Within MACE-MPA-0+D3(BJ) (machine-learned potential), La2Sb2O4I3Br in #107 (remark: without LO-TO splitting) is found to have a highest Γ-point phonon frequency of 514 cm-1.

Li7Mg5Ni4Ag2 in #8 (+0.5% biaxial strain parallel to (001)) was studied in DFT-r2SCAN, where its distance from nickel to the furthest atom in its first coordination sphere equals 3.295 angstrom and its perpendicular strain ε_⊥ along the (001) normal equals -0.292 %.

Within PBEsol+D3(BJ), C2H6Zn in #14 (at a pressure of 1 GPa) is found to have a volume per atom of 8.0 A^3/atom.

Within DFT-r2SCAN, CuAg5 in #65 is found to have an E_f of 0.06 eV atom⁻¹.

BaSiN2O8 in C2/m was studied in DFT-HSE06, where its E_f equals -1.04 eV atom⁻¹.

Mg2Hg2S3Te in R3m was studied in DFT-r2SCAN, where its elastic stiffness coefficient c44 equals 12.96 GPa, its ν_VRH equals 0.359, its polycrystalline longitudinal sound velocity equals 3.748 km/s, its polycrystalline transverse sound velocity equals 1.759 km/s and its θ_D from elastic constants equals 196.7 K.

Within optPBE-vdW, ScMnGe in #129 is found to have a calculated E_gap of 0.00 eV.

Co6Al in #148 was studied in PBEsol+DMFT, where its largest long-lived d-shell local moment in the paramagnetic state equals 1.070 μ_B, its maximum instantaneous local moment of a d shell equals 1.671 μ_B and its quasiparticle mass enhancement equals 3.443.

NbGaF3 in #221 was studied in DFT-r2SCAN, where its mass density equals 4.786 g cm⁻³, its ⟨d_NN⟩ equals 2.295 angstrom, its lattice parameter a equals 4.240 angstrom and its average distance from the Nb site to its 6 nearest neighbors equals 2.120 angstrom.

Within DFT-PBEsol, Ta5WMn4 in #123 is found to have a volume per atom of 14.5 A^3/atom.

Within HSE06+D3(BJ), C18H14O2Se2 in P-1 (+0.75% biaxial strain in the (010) plane) is found to have a calculated E_gap of 1.18 eV.

Pt2PbSi2 in #194 was studied in BEEF-vdW, where its D(E) averaged from about 0.2 eV below to about 0.2 eV above E_F equals 0.406 states/eV per atom.